| formula | case | functional | remark | result |
|---|---|---|---|---|
| CH3CNCH3(a) → CH3CNCH2(a) + H(a) on the Al-terminated (001) face of θ-CuAl2 | - | optB88-vdW//rev-vdW-DF2 | not checked against measurements | reaction energy (each species adsorbed separately) 0.28 eV |
| ALD surface step RhF* + H* → Rh* + HF* on the Al/Rh-terminated RhAl(110) slab | - | rev-vdW-DF2 | this method puts whole depositions too far uphill | reaction energy (each species adsorbed separately) 0.54 eV |
| fluorinated α-Al2O3(0001), θ(F) = 15.3 nm⁻² | ligand transfer F* + Si(CH3)3(NMe2) → NMe2* + SiF(CH3)3, which hands NMe2 to a top Al atom (originally bonded to 3 O and 3 F), 1.37 nm² surface cell | r2SCAN+rVV10 | not checked against measurements; a surface atom is also pulled from its site | reaction energy (from the separated reactants to the adsorbed products, before desorption) 1.55 eV |
| hydroxylated monoclinic ZrO2(-111), with 4.5 bridging OH per nm² | reaction OH* + CF3COOH → O2CCF3* + H2O (surface group's replacement), 1.33 nm² cell | r2SCAN+rVV10 | not checked against measurements; the product isn't quite the equation's | reaction energy (from the separated reactants to the separated products) -0.95 eV; reaction energy (from the separated reactants to the adsorbed products, before desorption) -1.97 eV; desorption energy of the gaseous product 1.02 eV |
| reaction WCp2* → W(cyclo[CCHCHCHCH])(Cp)* + H* on W(110) | - | optB88-vdW//rev-vdW-DF2 | this method puts whole depositions too far uphill | reaction energy (each species adsorbed separately) -0.79 eV |
| H–Si bond cleavage in adsorbed SiH on Rh(111), leaving H* and Si* | - | optB88-vdW//rev-vdW-DF2 | not checked against measurements | reaction energy (each species adsorbed separately) -0.10 eV |
| *SiH2Cl2 → *SiHCl2 + *H on the Co/Si-terminated CoSi(100) facet | - | rev-vdW-DF2 | not checked against measurements | reaction energy (each species adsorbed separately) -0.08 eV |
| surface step CCHCHCHO* + O* → CCHCCHO* + OH* on the (321) face of molybdenum | - | optB88-vdW//rev-vdW-DF2 | not checked against measurements | reaction energy (each species adsorbed separately) 0.30 eV |
| clean ruthenium (0001) surface | reaction Ru(dmbd)(CO)3 → Ru(dmbd)(CO)2* + CO* (Ru(dmbd)(CO)3 = tricarbonyl(2,3-dimethylbutadiene)ruthenium) at a full inhibitor layer of butanal (bound by butanal → C4H7O* + ½ H2; 3.8 per nm²), 1.57 nm² supercell | r2SCAN+rVV10 | not checked against measurements; the inhibitors move aside, over an unknown barrier | reaction energy (from the separated reactants to the adsorbed products) -0.85 eV |
| CHNH* → HCN* + H* on the Si-terminated Mo5Si3(110) surface | - | r2SCAN+rVV10//rev-vdW-DF2 | not checked against measurements | reaction energy (each species adsorbed separately) 0.15 eV |
| bare (100) face of TiN | reaction Mo(MeCp)(CO)2(NO) → O* + C8H7MoNO2* (Mo(MeCp)(CO)2(NO) = dicarbonyl(methylcyclopentadienyl)(nitrosyl)molybdenum) at a full inhibitor layer of acetylacetone (enol) (bound by Hacac → C5H7O2* + ½ H2; 3.4 per nm²), less one molecule per cell,, 1.78 nm² supercell | optB88-vdW//r2SCAN+rVV10 | not checked against measurements | reaction energy (from the separated reactants to the adsorbed products) -2.70 eV |
| a-SiOC (9 at.% C, H-free, Si42C10O64 supercell) | reaction Si-O + H2O → Si-OH + H-O of one molecule with one Si-O bond, lowest of all such bonds tested | r2SCAN on r2SCAN+rVV10 geometries | the same calculation in r2SCAN+rVV10 missed its lab check on reaction energies; the glass is a bond-switching model | reaction energy (from the free gas and the empty glass, negative if favourable) -1.48 eV |
| a-HfO2 with an OH site density of 6.7 sites/nm² | reaction O-H* + MoCl5 → O-MoCl4* + HCl at a full inhibitor layer of aniline (bound by aniline + OH* → C6H6N* + H2O; 4.2 per nm²), less one molecule per cell,, 1.19 nm² supercell | optB88-vdW//r2SCAN+rVV10 | not checked against measurements; its electronic state is in doubt; one patch of a glass that a learned potential made; other bonds change too | reaction energy (from the separated reactants to the adsorbed products) -1.26 eV |
| surface reaction SiH2CH3_ads → CH3_ads + SiH2_ads on tetragonal WSi2(112), Si termination | - | rev-vdW-DF2 | not checked against measurements | reaction energy (each species adsorbed separately) -0.44 eV |
| the reaction cyclo[CH(SiI2)CHCHCHCH]* → cyclo[CH(SiI)CHCHCHCH]* + I* on Si-terminated IrSi(011) (axes b < a < c) | - | rev-vdW-DF2 | not checked against measurements | reaction energy (each species adsorbed separately) -0.10 eV |
| SiOCH, modeled as methylated amorphous SiO2 with 2.8 Si-CH3 and 1.4 OH per nm² | reaction [C4H12NSi]* + Ru(cymene)(chd) → [C4H12NSi]Ru(cymene)* + chd (Ru(cymene)(chd) = (1,3-cyclohexadiene)(p-cymene)ruthenium) at a full inhibitor layer of bis(dimethylamino)dimethylsilane (bound by SiMe2(NMe2)2 + H* → SiC4H12N* + C2H7N; 0.7 per nm²), 1.45 nm² supercell | ωB97M-V//r2SCAN+rVV10 | not checked against measurements; one patch of a glass that a learned potential made; the slab may have a lower form | reaction energy (from the separated reactants to the separated products) 1.99 eV |